With PBEsol, we obtain for a neutral Ir_Ni center (site 6 of 7) in GaNi₁₄Ir [Amm2] (48-atom simulation cell) a near-Fermi-level density of states (DOS, window half-width ≈ 0.4 eV) of 1.492 states/eV per atom, a near-E_F spin polarization of -44.93 %, a total spin moment per cell of 22.23 μ_B and a maximum site-projected spin moment of 0.693 μ_B. With PBEsol, we obtain for a Zr_Ta center (site 3 of 3) in MoW₄Ta₅ [P4/mmm] (substituted fraction x = 1/20) a near-Fermi-level density of states (DOS, window half-width ≈ 0.4 eV) of 0.774 states/eV per atom.